Computed values

At the r²SCAN on r²SCAN+rVV10 geometries level, a surface O atom (bonded to Si, and to Hf of the adsorbate; 0.3 Å below the adsorbate-free surface's top heavy atom) beside the adsorbed product of the step O-Hf(NEtMe)3* + MeOH → O-Hf(NEtMe)2(OMe)* + HNEtMe (earlier: Hf(NEtMe)4 binds at O-H and loses NEtMe as HNEtMe) on α-cristobalite SiO2(101) surface with 4.9 single silanol groups per nm² (coverage 0.61 per nm²) (remark: the product may have lower forms) shows a Bader charge of O (ground state) of -1.49 e and a Bader charge of O (with the core hole, counting its charge) of -0.84 e.

According to DFT (r2SCAN), an O vacancy complexed with substitutional Mg on the Al site in alpha-aluminum(III) oxide (charge +1) has a Bader charge of O (one atom 2.1 Å from the defect's centre) of -1.66 e, a Bader charge of O (one atom 2.2 Å from the defect's centre) of -1.66 e, a Bader charge of O (mean over 2 atoms 2.3 Å from the defect's centre) of -1.65 e, a Bader charge of Al (one atom 2.4 Å from the defect's centre) of 2.48 e, a Bader charge of O (one atom 2.7 Å from the defect's centre) of -1.68 e and a Bader charge of Al (one atom 2.8 Å from the defect's centre) of 2.47 e.

At the r²SCAN on r²SCAN+rVV10 geometries level, an O atom (bonded to C; 2.9 Å above the adsorbate-free surface's top heavy atom; one of 2 alike) of intact adsorbed Mo(CO)6 on HfO2(-111) (monoclinic, clean surface) (coverage 0.76 per nm²) shows a Bader charge of O (ground state) of -1.15 e, a Bader charge of O (with the core hole, counting its charge) of -0.69 e, an adsorbate's gain of Bader electrons with the core hole (which overstates the charge transfer) of 0.14 and a range of the initial-state O 1s shifts over the like atoms (highest less lowest) of 0.12 eV.

At the r²SCAN on r²SCAN+rVV10 geometries level, a surface O atom (bonded to H, and to Zr of the adsorbate; accepting an H bond from O, donating an H bond to O; 1.5 Å below the adsorbate-free surface's top heavy atom) beside the adsorbed product of the step O-Zr(NEtMe)3* + H2O → O-Zr(NEtMe)2(OH)* + HNEtMe (earlier: Zr(NEtMe)4 binds at O-H and loses NEtMe as HNEtMe) on amorphous InGaZnO4 with a surface OH density of 6.9 nm⁻² (coverage 0.86 per nm²) (remark: one small patch, and a learned potential made the glass; the surface is metastable, as it has a lower form; the product may have lower forms) shows a Bader charge of O (ground state) of -1.34 e and a Bader charge of O (with the core hole, counting its charge) of -1.03 e.